Computed values

a-GaZnO (Ga:Zn = 5:1), O atom (bonded to 2 Ga and 1 Zn; 3.76 Å from the defect) at interstitial H (charge +1; as a hydroxyl; nearest metals Ga at 2.4 Å, Ga at 2.5 Å, Ga at 2.7 Å, Ga at 3.1 Å and Ga at 3.4 Å) by LAK on r2SCAN geometries (remark: such values missed their lab check; a learned potential made the glass; includes a lasting rearrangement of the glass) => quadrupole coupling C_Q of ¹⁷O 4.93 MHz
gaseous SiFCl2I, name: dichlorofluoroiodosilane by binary-encounter-Bethe (BEB) theory on Hartree-Fock orbitals with an ωB97M-V threshold (remark: this method missed its lab check) => peak total electron-impact ionization cross section 13.8 Å²
Cl-adsorbed diamond(100) (θ = 7.9 Cl/nm², clean starting surface: 2×1, symmetric dimers), 1.01 nm² surface cell by RPBE//r2SCAN+rVV10 (remark: r2SCAN+rVV10 missed its lab check on level shifts; r2SCAN+rVV10's magnetism here may be an artefact) => shift of the vacuum level from the unmodified surface (against the potential deep in the slab) 0.09 eV
AlN (aluminum nitride), scandium-nitrogen pair (Sc_Al–N_i), charge state +1, S = 1, approximately Cs symmetry by HSE06 => net spin on all the Al atoms 0.12 electrons, net spin on all the N atoms 1.82 electrons, net spin on all the Sc atoms 0.06 electrons
H occupying a single Ru vacancy in CsCl-type RuSi, 0.2 Å below the mixed Ru–Si termination of the (110) surface, H relaxed to one side of the vacancy, including the energy of vacancy formation by RPBE on rescaled rev-vdW-DF2 geometries (remark: the same calculation in rev-vdW-DF2 missed its lab check on pure metals) => substitution energy (H taken from gaseous ½ H2, Ru returned to solid Ru) 1.34 eV, segregation energy (from the like site 4.2 Å deep, negative if this site is favored) -1.51 eV
amorphous In-Ga-Zn oxide (In:Ga:Zn = 2:1:3), O atom (neighbours Zn at 1.89 Å (which has 3 O), Zn at 1.93 Å (4 O), Zn at 2.06 Å (5 O), Zn at 2.14 Å (5 O); 2.22 Å from the defect) at an O vacancy with one H 3.5 Å away (charge 0; as H on metal; the missing O was bonded to 1 Ga and 3 Zn; the metals nearest to the vacant site are Zn at 1.6 Å, Zn at 2.0 Å, Zn at 2.0 Å, Zn at 2.2 Å and Zn at 3.2 Å) by HSE06 on r2SCAN geometries (remark: not checked against measurements; a learned potential made the glass; this form is never the stable one in HSE06) => isotropic ¹⁷O hyperfine coupling -29.2 MHz, principal ¹⁷O hyperfine value (smallest in size) -19.9 MHz, principal ¹⁷O hyperfine value (middle in size) -20.2 MHz, principal ¹⁷O hyperfine value (largest in size) -47.4 MHz
gaseous RuOCl2(CO)2 by PW6B95-D3(BJ)//ωB97X-D3(BJ) (remark: spin-contaminated; a ground state's spin is unsure) => energy of the triplet relative to the singlet -0.3 kJ/mol
O vacancy with 2 N in place of 2 O beside it near the interface of orthorhombic Hf0.5Zr0.5O2(100) on amorphous Al2O3, depth in a-Al2O3 = 0.0 Å, relative to interface 1 by HISS (remark: one site in one model; involves a charge at which two N have bonded as N2 or its anion; the defect moves or rebonds away from this site; includes a wider rearrangement of the stack; the same calculation in HSE06 missed its lab check) => transition level above valence band of orthorhombic Hf0.5Zr0.5O2 (+2/0) 4.20 eV
aqueous cleavage of the Ge-O bond of GeH2(GeH3)-OH (a cluster model of germanium) by water, 3 additional explicit water molecules, pure water, associative mechanism by r2SCAN-D4/SMD//B3LYP-D4 (remark: this method missed its lab check) => Gibbs energy of the reactant complex relative to the separated reactants (25 °C) 11.1 kJ/mol, Gibbs energy of the intermediate relative to the separated reactants (adduct, 25 °C) 89.9 kJ/mol, Gibbs energy of the product complex relative to the separated reactants (25 °C) 13.4 kJ/mol
amorphous mixed oxide of indium, gallium and zinc in the atomic proportions 5:1:3, In atom (neighbours O at 2.15, 2.16, 2.16, 2.19 and 2.21 Å; nearest metal In at 3.25 Å; 4.23 Å from the defect) at an O vacancy holding one H (charge 0; as H on metal; the missing O was bonded to 2 In and 2 Zn; nearest metals Zn at 2.0 Å, In at 2.1 Å, In at 2.1 Å, Zn at 3.2 Å and Zn at 3.5 Å) by HSE06 on r2SCAN geometries (remark: not checked against measurements; a learned potential made the glass; it may ionize in a larger cell; this method's Ga and In couplings were 30 to 70% too small in two measured radicals; the isotropic part lacks core polarization; this form is never the stable one in HSE06) => isotropic ¹¹⁵In hyperfine coupling 47.8 MHz, principal ¹¹⁵In hyperfine value (smallest in size) 47.5 MHz, principal ¹¹⁵In hyperfine value (middle in size) 47.7 MHz, principal ¹¹⁵In hyperfine value (largest in size) 48.1 MHz
B3-type Zn0.67Mg0.33O:Sn with cation-site occupancies of 4.17% Sn and 4.17% compensating vacancies, fully relaxed, single Zn28Mg16Sn2O48 SQS by r2SCAN+rVV10 => mean Bader charge of Zn 1.27 e, mean Bader charge of Mg 1.73 e, mean Bader charge of Sn 2.36 e, mean Bader charge of O -1.42 e
single Cl-for-O substitution in an amorphous oxide with cation composition In:Ga:Zn = 5:1:6, site: O, original first shell: 3 Zn at 1.94/1.97/2.03 Å + 1 In at 2.10 Å by HSE06 (relaxed in HSE06) (remark: a learned potential made the glass; not checked against measurements; one site in one model; includes a lasting rearrangement of the glass) => Fermi level, counted upwards from the conduction band minimum, at which the ion takes two electrons and parts into a neutral O vacancy and a distant ion (charge +1) 1.01 eV
amorphous-phase Ga2O3, O atom (bonded to 3 Ga; 3.69 Å from the defect) at an O vacancy holding one H (charge +1; as H on metal; the missing O was bonded to 3 Ga; nearest metals Ga at 1.9 Å, Ga at 2.2 Å, Ga at 2.2 Å, Ga at 3.2 Å and Ga at 3.4 Å) by LAK on r2SCAN geometries (remark: such values missed their lab check; a learned potential made the glass) => quadrupole coupling C_Q of ¹⁷O 5.40 MHz
a free-standing (011) film of 8 cation layers cut from polar orthorhombic (Pca21) HfO2, polar axis c, 1×2 cell, with 3 × (OH⁻ added on the positive face and H⁺ added on the negative face) per 74 Å² cell by r2SCAN+rVV10 (remark: not checked against measurements; it may have no barrier to the lower form; sensitive to the arrangement of H; only metastable; the k-mesh can miss a band edge) => electron affinity (from the bulk band edge, polarization's positive face) 1.89 eV, electron affinity (from the bulk band edge, polarization's negative face) 1.73 eV
the reaction Ir(acac)* + H* → Ir* + Hacac* on Ir(100), Hacac: acetylacetone (enol), acac: acetylacetonate by harmonic transition-state theory on rev-vdW-DF2 (remark: this method missed its lab check on barriers; the saddle is only one stage's, and another may be higher; DFT didn't follow the whole path) => log10 of the forward rate constant in s⁻¹ (200 °C, per site at unit coverages) -3.4, log10 of the forward rate constant in s⁻¹ (300 °C, per site at unit coverages) -0.4, log10 of the forward rate constant in s⁻¹ (400 °C, per site at unit coverages) 1.7, log10 of the backward rate constant in s⁻¹ (300 °C, per site at unit coverages) 3.0
a-InGaO (In:Ga = 1:5), O atom (bonded to 2 In and 2 Ga at 1.91 to 2.19 Å), pristine, quenched model 6 by LAK on r2SCAN geometries (remark: such values missed their lab check; a learned potential made the glass) => quadrupole coupling C_Q of ¹⁷O 3.70 MHz